Computed values

An H atom (of a hydroxyl; nearest O at 0.978 and 1.81 Å; its O has Zn at 2.00 Å (which has 4 O), Zn at 2.03 Å (4 O), Zn at 2.04 Å (4 O)) at interstitial H (charge +1; as a hydroxyl; nearest metals Zn at 2.3 Å, Zn at 2.6 Å, Zn at 2.6 Å, Zn at 2.7 Å and Ga at 2.8 Å) in amorphous InGaZnO4 was studied in HSE06 on r2SCAN geometries (remark: such values missed their lab check, which had only other elements; a learned potential made the glass), where its electric quadrupole coupling constant C_Q of the ²H nucleus equals 0.253 MHz and its electric-field-gradient (EFG) asymmetry η equals 0.04.